a-SiO2 with 4.1 Si-CH3 groups/nm², etch step (*O)2Si(CH3)2 + HF(g) + NH3(g) → (*O)SiF(CH3)2 + *OH + NH3(g) (HF breaking the Si-O back bond, with NH3 as the proton's relay), at the Si that starts bonded to O at 1.64, O at 1.65, C at 1.84 and C at 1.85 Å, whose 1.64 Å bond breaks, 1.45 nm² cell; rev-vdW-DF2//r²SCAN+rVV10 (remark: not checked against measurements; a better way to the gas may need less; may include the release of crowding strain; one patch of a glass that a learned potential made; one site of one small amorphous model); desorption energy E_des of the volatile product 0.65 eV
(100) germanium with a 2×1 dimer reconstruction and every dimer atom singly Br-terminated, etch step (*Ge)2GeBr2 → the surface without it + GeBr2(g) (GeBr2 leaving; once the site has reacted with 1 Br2), 1.28 nm² cell; r²SCAN+rVV10 (remark: this method missed its lab check on desorption; includes the strain of a crowded layer; one ligand starts as a bridge to another atom; other bonds change too); desorption energy E_des of the volatile product 0.34 eV